Crystal	Space group	System	Method	Remark	Result
bare MgO (100) substrate	-	surface O atom (bonded to 4 Mg, and to Al of the adsorbate; 0.4 Å above the adsorbate-free surface's top heavy atom) beside intact adsorbed AlCl3, areal coverage of 0.71 per square nanometer	HSE06 ΔSCF on r²SCAN+rVV10 geometries	its lab check passed, but had no case like this	O 1s core ionization energy (relative to the vacuum level of the surface with no adsorbate, calibrated using one experimental peak) 535.09 eV; E_B(O 1s) − E_B(substrate O 1s) 1.40 eV
non-crystalline Al2O3 with 7.2 surface OH groups per square nanometer	-	reaction O-H* + Mo(PhEt)2 → O-Mo(PhEt)(PhEt·H)* (Mo(PhEt)2 = bis(ethylbenzene)molybdenum) at a full inhibitor layer of (dimethylamino)trimethylsilane (bound by SiMe3(NMe2) + H* → SiC3H9* + C2H7N; 2.7 per nm²), 1.11 nm² supercell, gas pressure 10 Pa	transition-state theory on r²SCAN+rVV10	not checked against measurements; a spectator ligand has slipped on or left its metal; crowded by its periodic images; one patch of a glass that a learned potential made; the slab has a lower form; with estimated vibrations	k_B T² d ln k/dT for the reaction from the adsorbed state at 250 °C 4.22 eV; log10 A (s⁻¹), reaction from the adsorbed state, 250 °C 12.2; log10 of the surface reaction rate constant relative to the adsorbed state, k in s⁻¹, T = 250 °C -28.5; log10(forward TOF / s⁻¹) at 250 °C, without the back reaction -35.8
gas-phase reaction Al(CH3CH(CH2)CH3)2(acac) → Al(CH3CH(CH2)CH3)2 + acac	-	acac: acetylacetonate	a collision-limit estimate on PBE0-D3(BJ) with Lindemann falloff	not checked against measurements	upper-limit log10 k (k in s⁻¹) at 300 °C with 100 Pa of N2 as bath gas -28.6
CO elimination from gaseous RuBr2(CO)2⁺ yielding RuBr2(CO)⁺	-	-	ωB97M-V//ωB97X-D3(BJ)	not checked against measurements; a ground state's spin is unsure	dissociation energy at 0 K 1.47 eV
reaction C2H2* → 2 CH* on Mo/N-terminated β-Mo2N(001)	-	-	optB88-vdW//rev-vdW-DF2	not checked against measurements	reaction energy relative to isolated adsorbed species, without coadsorbate interactions -1.01 eV
gaseous Ti(NHMe)3	-	name: tris(methylamido)titanium	ωB97M-V//ωB97X-D3(BJ)	not checked against measurements; the ion is at best metastable; a ground state's spin is unsure	adiabatic electron affinity -0.14 eV
TS2 structure on the Si–O cleavage pathway of Si(OSiH3)2F-OSiH3 (a molecular model of SiO2) reacting with NH3 in water	-	3 further explicit waters, etchant at 1 mol/L, associative path; at this point: Si-O forms	ωB97M-V/SMD//B3LYP-D4	-	Wiberg bond index of the Si–O bond to the leaving group 0.63; intrinsic atomic orbital partial charge on the central silicon atom 1.88 e; IAO charge q(O) of the leaving atom -1.00 e; Wiberg index of the developing Si···O bond 0.08
PtTe	R-3m	structure optimized with r2SCAN	PBEsol + Boltzmann transport with a constant mean free path	the same calculation in r2SCAN missed its lab check; without dispersion, so weakly bound layers or chains may lie too far apart	single-band carrier concentration at 295 K from the absolute value of the mean R_H 3.61 ×10²² cm⁻³; Hall mobility at 295 K normalized to a 1 nm mean free path 1.43 cm²/(V s)
an isolated pair of neutral Ca and Zr atoms	-	lowest electronic state found, relative to the separate atoms	scalar-relativistic LDA	not checked against measurements	pair potential V(r) at r = 1.2 Å 54.12 eV; pair potential V(r) at r = 1.3 Å 35.51 eV; pair potential V(r) at r = 1.4 Å 23.10 eV; pair potential V(r) at r = 1.5 Å 14.75 eV; pair potential V(r) at r = 1.6 Å 9.152 eV; pair potential V(r) at r = 1.8 Å 2.922 eV
Ir(111) at a terrace loading of 8.8 F/nm²	-	etch step *IrF3 + *F → IrF4(g) (the Ir is an adatom, and takes F from the terrace), simulation cell with a 1.02 nm² cross-section parallel to the surface	rev-vdW-DF2//r²SCAN+rVV10	not checked against measurements; the open-shell product is less sure	maximum energy climb along the path through desorption, from any state to a later one 2.82 eV
bare TiN(100)	-	WF6 adsorbed on a full inhibitor layer of aniline (bound by aniline → C6H6N* + ½ H2; 4.5 per nm²), 1.78 nm² cell	transition-state theory on optB88-vdW//r²SCAN+rVV10	not checked against measurements; with estimated vibrations	activation energy for molecular desorption from the Arrhenius equation at 400 °C 0.50 eV; 250 °C rate constant for desorption as the intact molecule, as log10(k/s⁻¹) 10.6; 400 °C rate constant for desorption as the intact molecule, as log10(k/s⁻¹) 11.7; 550 °C rate constant for desorption as the intact molecule, as log10(k/s⁻¹) 12.4
single gas-phase pair of neutral F and La atoms	-	unrestricted formalism, lowest electronic state obtained	scalar-relativistic r²SCAN	-	number of spin-up minus spin-down electrons with the atoms 0.6 Å apart 2; number of spin-up minus spin-down electrons with the atoms 1 Å apart 2; number of spin-up minus spin-down electrons with the atoms 1.1 Å apart 2
splitting of SiHN(CH3)2* into co-products N(CH3)2* and SiH* on the (321) face of molybdenum	-	-	harmonic transition-state theory on r²SCAN+rVV10//rev-vdW-DF2	the same calculation in rev-vdW-DF2 missed its lab check on barriers; further bonds break past the saddle	log10(k_1/s⁻¹), forward step, T = 200 °C 9.4; log10(k_1/s⁻¹), forward step, T = 300 °C 10.1; log10(k_1/s⁻¹), forward step, T = 400 °C 10.5; log10 of the site-normalized backward rate constant in s⁻¹ at unit coverages, 300 °C 2.6
gas-phase dissociation Ru(EtCp)Et⁺ → Ru(EtCp)⁺ + C2H5	-	-	ωB97M-V//ωB97X-D3(BJ)	not checked against measurements	dissociation energy at 0 K 2.26 eV
c-indium oxide	-	substitutional nickel on the indium site (Ni_In), charge 0, spin 1/2, on the In site with 6 O at a mean 2.18 Å, about Ci symmetry, nucleus: O with 1 Ni at 1.96 Å and 3 In at 2.19 to 2.25 Å, 1.96 Å from the atom with the most spin, mean of 2 alike	HSE06 hybrid DFT	-	¹⁷O HFC principal value A_ii (lowest in magnitude) 0.65 MHz; ¹⁷O HFC principal value A_ii (second largest in magnitude) -14.1 MHz; ¹⁷O HFC principal value A_ii (greatest in magnitude) -14.2 MHz; core-polarization contribution to the ¹⁷O isotropic hyperfine coupling constant -5.77 MHz
amorphous InGaZnO_x (In/Ga/Zn molar ratio 4/1/1)	-	Zn atom (bonded to 4 O; 3.31 Å from the defect) at interstitial H (charge -1; as a hydroxyl; nearest metals Zn at 2.3 Å, In at 2.5 Å, In at 2.6 Å, In at 2.6 Å and In at 2.8 Å)	r2SCAN meta-GGA	such values missed their lab check; a learned potential made the glass; it may ionize in a larger cell; metals trap two of the electrons, and in HSE06 such forms are almost never as stable as charge +1	zinc-67 quadrupolar coupling C_Q 17.6 MHz; quadrupolar asymmetry parameter η_Q 0.82
gaseous RuF5	-	name: ruthenium pentafluoride	ωB97X-D3(BJ)	-	q_Hirshfeld(Ru) 1.02 e; minimum Hirshfeld atomic charge q(F) -0.22 e; most positive Hirshfeld charge on a single F atom -0.13 e; Hirshfeld spin population on the Ru atom 2.09; min. Hirshfeld spin on one F atom 0.14; most positive spin population of an individual fluorine atom from Hirshfeld analysis 0.19
a-Si4O5N2	-	one NO molecule, at one cell's bottleneck, in a ring of 7 Si, 4 N and 3 O atoms, centred 1.99 Å from the nearest atom of the undisturbed glass, closest contact N to N 2.38 Å, at the transition state	r²SCAN+rVV10	a learned potential made the glass; the search can miss sites where the gas takes an electron or reacts	net AIM charge on the molecule -0.13 e; ratio of the molecule's spin magnetic moment to its gas-phase value 0.96; molecular bond length 1.170 Å; maximum displacement magnitude among the glass matrix atoms 0.61 Å; energy cost of deforming the glass 0.41 eV
zirconium diboride	P6/mmm	substitutional tungsten on the zirconium site (W_Zr)	r2SCAN meta-GGA	not checked against measurements; may not be converged with the cell's size	solution energy of W relative to bulk W and bulk Zr 2.94 eV
H-terminated In0.25Ga0.75N(0001) apart from the reaction site	-	reaction NH3(g) + CH3* → NH2* + CH4(g) (exchange with a surface group; the molecule's H atom bonds to the surface group's C atom, and the rest of the molecule stays on the surface) at a surface Ga atom, 75% H coverage of the top-layer atoms, H bonded to a neighbouring Ga, lateral cell area 1.11 nm²	r²SCAN+rVV10	not checked against measurements; one random arrangement of the alloy	E_a (relative to the adsorbed state) 1.46 eV; ΔE‡ measured from the infinitely separated reactants -0.31 eV; reverse activation energy from the adsorbed products 0.40 eV
substrate-free Hf0.5Zr0.5O2 film with a thickness of 6 cation layers, cut parallel to the (011) plane of the polar Pca21 crystal	-	polar c axis, alternating Hf/Zr planes, (1×2) surface cell, 1 O²⁻ added to the positive face and as many removed from the negative face per 75 Å²	one-shot HSE06 on r²SCAN+rVV10 orbitals and geometries	not checked against measurements; the k-mesh can miss a band edge	IE (positive polar face) 6.96 eV; ionization energy of the negative polar surface 6.67 eV; EA of the positively polarized surface 1.87 eV; electron affinity of the negative polar surface 1.58 eV; calculated energy gap (counting any surface states) 5.09 eV
H_i in the interfacial region of Si4O5N2 on Si(001)	-	depth 5.5 Å in Si (interface 1), bonded to 2 Si in charge state +1 and to 1 Si in charge state -1	HSE06 hybrid DFT	one site in one model; its depth differs with its charge; this method missed its lab check; includes rebonding	mass-weighted displacement ΔQ between charge states +1 and -1 4.7 amu^½ Å
the reaction cyclo[C(C(C)(CH3))CHCHC(CH2)CHCH]* → cyclo[C(C(C)(CH2))CHCHC(CH2)CHCH]* + H* on Ru(0001)	-	-	harmonic transition-state theory on RPBE//rev-vdW-DF2	-	log10(k_1/s⁻¹), forward step, T = 200 °C 4.0; log10(k_1/s⁻¹), forward step, T = 300 °C 5.5; log10(k_1/s⁻¹), forward step, T = 400 °C 6.6; log10 of the site-normalized backward rate constant in s⁻¹ at unit coverages, 300 °C 7.2
wurtzite-structure GaN with 16.7% of its cation sites occupied by In	-	(0001) film, -2% biaxial strain, one Ga40In8N48 SQS	r2SCAN meta-GGA	the same calculation in r2SCAN+rVV10 missed its lab check	ion-clamped dielectric constant perpendicular to c 5.56; electronic dielectric constant along [0001] 5.91
gaseous CF3COF	-	name: trifluoroacetyl fluoride	PBE0-D3(BJ)//ωB97X-D3(BJ)	this method's mean absolute error is over its lab check's limit	adiabatic electron affinity 0.58 eV
amorphous InGaZnO4	-	O vacancy holding one H (charge 0; as H on metal; the missing O was bonded to 1 In and 3 Zn; nearest metals Zn at 1.7 Å, Zn at 1.9 Å, Zn at 2.6 Å, In at 2.7 Å and Ga at 3.2 Å)	HSE06 hybrid DFT	not checked against measurements; a learned potential made the glass	energy above the average of the two neighbouring charge states (positive values indicate a form that is never stable) 0.91 eV
gaseous FeBr(CO)	-	name: bromo(carbonyl)iron	ωB97M-V//ωB97X-D3(BJ)	not checked against measurements; spin-contaminated	E(neutral) − E(anion) with both at the neutral equilibrium geometry 1.25 eV; adiabatic electron affinity 1.44 eV; vertical detachment energy of the anion 1.68 eV
Al in place of one Ru atom 4.2 Å below the Al/Ru-terminated RuAl(110) surface	-	-	r²SCAN+rVV10 on rescaled rev-vdW-DF2 geometries	the same calculation in rev-vdW-DF2 missed its lab check on pure metals; the slab may have a lower magnetic state	Al_Ru defect formation energy with chemical potentials from solid Al and solid Ru 0.19 eV
Pt3Al	P4/mbm	-	optB88-vdW//rev-vdW-DF2	not checked against measurements	free energy of formation at 200 °C from harmonic phonons -0.695 eV atom⁻¹; free energy of formation at 300 °C from harmonic phonons -0.693 eV atom⁻¹; free energy of formation at 400 °C from harmonic phonons -0.691 eV atom⁻¹
the reactant complex of the gas-phase protolysis Ir(MeCp)(cod) + HI → Ir(cod)I + MeCpH	-	singlet; MeCpH: 1-methylcyclopentadiene, cod: 1,5-cyclooctadiene	ωB97M-V//ωB97X-D3(BJ)	not checked against measurements	enthalpy relative to the separated reactants at 298 K -27.0 kJ mol⁻¹
the aqueous cleavage of the Si-N bond of Si(OH)F2-NHSiH3 (a cluster model of silicon nitride) by H3PO4	-	3 further explicit waters, etchant at 1 mol/L, associative path	ωB97M-V/SMD//B3LYP-D4	this method missed its lab check; no saddle was found, so a constrained structure stands in for it	ΔE(TS3, Si–N cleavage) relative to isolated reactants -48.3 kJ mol⁻¹
Si(nPr)(OMe)3 adsorbed on amorphous SiO2 with 4.1 OH per nm²	-	intact molecule, surface coverage 0.69 nm^-2	ωB97M-V//r²SCAN+rVV10	the same calculation in r2SCAN+rVV10 missed its lab check; one small patch, and a learned potential made the glass; the surface is metastable, as it has a lower form	E_slab+ads − E_slab − E_ads,free -1.47 eV